ordered ZnS0.6Se0.4 (Cm, monoclinic), +3% uniaxial strain along [001], other dimensions held
functional: Stillinger-Weber (force field)
energy relative to the unstrained cell: 7.815 meV/atom
uniaxial stress, positive in tension: 3.890 GPa

wurtzite indium arsenide, +1% biaxial strain in the (11-20) plane, other dimensions held
functional: DFT-LDA
energy relative to the unstrained cell: 2.354 meV/atom
mean in-plane stress, positive in tension: 1.337 GPa

Ti2CoPtSi2 (P2_1/m, monoclinic), +1.2% uniaxial strain along [100]
functional: SevenNet-0 (machine-learned potential)
energy relative to the unstrained cell: 0.700 meV/atom
uniaxial stress, positive in tension: 1.231 GPa

ScSbSe2Te, sheet, +1% biaxial strain in its plane
functional: PET-OMat-S+D3(BJ) (machine-learned potential)
energy relative to the unstrained cell: 1.347 meV/atom
mean in-plane stress, positive in tension: 0.774 N/m

ZnSiN2 (zinc silicon nitride) (P3m1, trigonal), +1.2% biaxial strain in the (0001) plane
functional: GGA-PBEsol
energy relative to the unstrained cell: 3.583 meV/atom
mean in-plane stress, positive in tension: 4.646 GPa

ordered Hg0.5Zn0.5S0.5Se0.5 (R3m, rhombohedral), +3% biaxial strain in the (0001) plane, other dimensions held
functional: Stillinger-Weber (force field)
energy relative to the unstrained cell: 21.50 meV/atom
mean in-plane stress, positive in tension: 4.552 GPa

ordered LaNi4Al0.5Ga0.5 (P-6m2, hexagonal), +4.5% shear strain between [1-100] and [0001]
functional: PET-OMat-S (machine-learned potential)
energy relative to the unstrained cell: 5.108 meV/atom
shear stress: 2.420 GPa

Li3Te4TaO12 (P1), -2.25% biaxial strain in the (001) plane
functional: SevenNet-0 (machine-learned potential)
energy relative to the unstrained cell: 1.764 meV/atom
mean in-plane stress, positive in tension: -0.893 GPa

α-aluminium fluoride, +0.75% shear strain between [1-100] and [11-20]
functional: optB88-vdW
energy relative to the unstrained cell: 0.144 meV/atom
shear stress: 0.578 GPa

ordered Ge0.75Si0.25 (P-6m2, hexagonal), +2% uniaxial strain along [0001], other dimensions held
functional: PET-OMAD-S (machine-learned potential)
energy relative to the unstrained cell: 3.943 meV/atom
uniaxial stress, positive in tension: 2.783 GPa

HfTiO4 (P21/m), -1.2% biaxial strain in the (010) plane
functional: GGA-PBE
energy relative to the unstrained cell: 2.886 meV/atom
mean in-plane stress, positive in tension: -2.972 GPa

ordered MgGe0.5Si0.5O3 (R3, rhombohedral), +2% biaxial strain in the (0001) plane, other dimensions held
functional: GGA-PBEsol
remark: doubtful
energy relative to the unstrained cell: 11.82 meV/atom

InP (indium phosphide), -1.5% uniaxial strain along [110], other dimensions held
functional: GGA-PBE
energy relative to the unstrained cell: 2.037 meV/atom
uniaxial stress, positive in tension: -1.657 GPa

WMoS4 (P-3m1), -3% biaxial strain in the (0001) plane
functional: GFN1-xTB (tight binding)
remark: doubtful: it relaxed to a cell whose proportions differ from the given one's by over 8%
energy relative to the unstrained cell: 21.99 meV/atom
mean in-plane stress, positive in tension: -7.159 GPa

AgCrHfS4 (P2/m, monoclinic), +0.8% uniaxial strain along [100]
functional: PET-OMat-S (machine-learned potential)
energy relative to the unstrained cell: 0.381 meV/atom
uniaxial stress, positive in tension: 0.747 GPa

HfSeO, sheet, +0.5% biaxial strain in its plane
functional: GGA-PBE
energy relative to the unstrained cell: 0.799 meV/atom
mean in-plane stress, positive in tension: 0.748 N/m

K2LiVS4 (Fddd, orthorhombic), +2% biaxial strain in the (001) plane
functional: PET-MAD-S 1.6 (machine-learned potential)
energy relative to the unstrained cell: 2.314 meV/atom
mean in-plane stress, positive in tension: 0.691 GPa

Pb3SnSeTe3 (P4/mmm, tetragonal), +0.5% uniaxial strain along [110]
functional: GFN1-xTB (tight binding)
energy relative to the unstrained cell: 0.666 meV/atom
uniaxial stress, positive in tension: 1.530 GPa

ordered Sn0.25Ge0.25Si0.5O2 (C2, monoclinic), +2% biaxial strain in the (010) plane, other dimensions held
functional: MACE-MPA-0 (machine-learned potential)
energy relative to the unstrained cell: 2.111 meV/atom
mean in-plane stress, positive in tension: 1.009 GPa

MgZr2O5 (Cmcm), +1.5% biaxial strain in the (001) plane, other dimensions held
functional: GGA-PBEsol
energy relative to the unstrained cell: 6.686 meV/atom
mean in-plane stress, positive in tension: 5.540 GPa

YInSc5N7 (Cm, monoclinic), +2% biaxial strain in the (001) plane
functional: GGA-PBEsol
energy relative to the unstrained cell: 11.44 meV/atom
mean in-plane stress, positive in tension: 7.600 GPa

MoS3 (molybdenum trisulfide), sheet, +0.5% biaxial strain in its plane
functional: GGA-PBEsol
energy relative to the unstrained cell: 0.085 meV/atom
mean in-plane stress, positive in tension: 0.159 N/m

H2CdO2, sheet, +1% biaxial strain in its plane
functional: PET-OMat-S (machine-learned potential)
energy relative to the unstrained cell: 0.830 meV/atom
mean in-plane stress, positive in tension: 0.584 N/m

YSc2InN4 (I-4m2), +1.2% biaxial strain in the (110) plane
functional: PET-OMat-S (machine-learned potential)
energy relative to the unstrained cell: 3.930 meV/atom
mean in-plane stress, positive in tension: 4.163 GPa